Within rev-vdW-DF2, intermetallic Sc2Ru3Sn (Cmmm) is found to have an electronic DOS in a window of about ±0.2 eV centered on the Fermi energy of 0.694 states/eV per atom.